DFT-PBEsol gives ordered Mg0.5Cd0.5Se (space group R3m) a ρ_calc of 4.498 g/cc, a mean NN distance of 2.593 Å, a unit-cell edge length a of 4.257 Å, a c of 41.58 Å and a mean Mg-site bond distance (CN = 4) of 2.581 Å.
DFT-r2SCAN predicts that CuNbS3 (space group C2/m) has a ρ_calc of 4.077 g/cc, a mean NN distance of 2.217 Å, a unit-cell edge length a of 11.87 Å, a cell parameter along the b axis of 10.53 Å, a c of 6.689 Å and an interaxial angle β in the conventional cell of 99.98 °.